Crystal & Symmetry & System & Method & Remark & Result \\
\hline
(110) WV₃ surface & Fm3̄m, cubic & 10.6 Å thick film & r²SCAN-L & - & DOS within ~0.2 eV of EF 1.319 states/eV per atom \\
(001) Y₄LaP₅ surface & Immm, orthorhombic & 10.0 Å thick film & optB88-vdW & - & DOS within ~0.2 eV of EF 0.293 states/eV per atom \\
LiFePb2O6 & C2/c & (010) surface, 7.9 Å film & PBEsol & not the ground state & DOS within ~0.2 eV of EF 0.222 states/eV per atom; spin polarisation in the vicinity of the Fermi level 9.29 %; highest spin magnetic moment among all atomic sites 2.870 μB \\
(100) Ti₂HfGe₂ surface & P4/mbm, tetragonal & 10.4 Å thick film & r²SCAN+SOC & - & DOS within ~0.2 eV of EF 0.877 states/eV per atom \\